r2SCAN run on Sc-Pt-Ga compound Sc₅Pt₂Ga₅ (C2/m) finished: ρλ along the worst axis = 33.3 ×10⁻¹⁶ Ω m²
r2SCAN run on Sc-Zr-Ru-Ga compound ScZrRuGa (P4mm) finished: ρλ along the worst axis = 41.6 ×10⁻¹⁶ Ω m²
r2SCAN run on scandium monoxide (P6₃/mmc) finished: ρλ along the worst axis = 29.3 ×10⁻¹⁶ Ω m²
r2SCAN run on HfMnPt6 (P4/mmm) finished: ρλ along the worst axis = 13.6 ×10⁻¹⁶ Ω m², spin polarization of the current = 7 %
r2SCAN run on Ta-Mo compound TaMo (Cmmm) finished: ρλ along the worst axis = 7.09 ×10⁻¹⁶ Ω m²
r2SCAN run on Ba₃In₂Ge₄ (barium indium germanide) (C2/m) finished: ρλ along the worst axis = 32.2 ×10⁻¹⁶ Ω m²
r2SCAN run on CaFeCoGe₂ (calcium iron cobalt germanide) (I4̄m2) finished: ρλ along the worst axis = 91.2 ×10⁻¹⁶ Ω m²
r2SCAN run on La-Ni-Al compound La₂Ni₄Al₃ (Cmce) finished: ρλ along the worst axis = 29.0 ×10⁻¹⁶ Ω m²
r2SCAN run on Ca₂MgPt₃Ge₄ (calcium magnesium platinum germanide) (P4̄m2) finished: ρλ along the worst axis = 17.5 ×10⁻¹⁶ Ω m²
r2SCAN run on Y-Ni-Al compound Y₄Ni₄Al (C2/m) finished: ρλ along the worst axis = 25.6 ×10⁻¹⁶ Ω m²
r²SCAN+rVV10 run on RuSnSb₆ (ruthenium tin antimonide) (C2/m) finished: ρλ along the worst axis = 141 ×10⁻¹⁶ Ω m²
r2SCAN run on V₂Mn₁₂P₇ (vanadium manganese phosphide) (P6̄) finished: ρλ along the worst axis = 88.3 ×10⁻¹⁶ Ω m², spin polarization of the current = -31 %
r2SCAN run on Sc-Pd-Zn compound ScPd₅Zn₄ (P4/mmm) finished: ρλ along the worst axis = 26.1 ×10⁻¹⁶ Ω m²
r2SCAN run on W-Mo compound WMo₃ (Immm) finished: ρλ along the worst axis = 7.40 ×10⁻¹⁶ Ω m²
r2SCAN run on Sc-Mg-Rh compound Sc₃MgRh (C2/m) finished: ρλ along the worst axis = 26.8 ×10⁻¹⁶ Ω m², spin polarization of the current = 1 %
r2SCAN run on Zr4InSnN2 (P-6m2) finished: ρλ along the worst axis = 29.2 ×10⁻¹⁶ Ω m²
r2SCAN run on V-Fe-Rh compound V₂FeRh (P4/mmm) finished: ρλ along the worst axis = 7.86 ×10⁻¹⁶ Ω m², spin polarization of the current = 4 %
r²SCAN+rVV10 run on La₆PtSe₅ (lanthanum platinum selenide) (C2/m) finished: ρλ along the worst axis = 58.9 ×10⁻¹⁶ Ω m²
r2SCAN run on BaPd₄BiP₂ (barium palladium bismuth phosphide) (P4/mmm) finished: ρλ along the worst axis = 92.0 ×10⁻¹⁶ Ω m²
r2SCAN run on Fe-Pd-Pt compound FePd₂Pt₂ (I4/mmm) finished: ρλ along the worst axis = 61.4 ×10⁻¹⁶ Ω m²
r2SCAN run on Ca-Mn-Ni compound Ca₂MnNi₂ (C2/m) finished: ρλ along the worst axis = 34.4 ×10⁻¹⁶ Ω m²
r2SCAN run on Hf-Cr-Rh compound Hf₂CrRh (P4/mmm) finished: ρλ along the worst axis = 30.6 ×10⁻¹⁶ Ω m², spin polarization of the current = -19 %
r2SCAN run on Ca-Ag-Zn-Sn compound CaAgZnSn₂ (I4̄m2) finished: ρλ along the worst axis = 31.2 ×10⁻¹⁶ Ω m²
r2SCAN run on Gd-Au-Sn compound Gd₃Au₇Sn₃ (P6₃/m) finished: ρλ along the worst axis = 26.5 ×10⁻¹⁶ Ω m²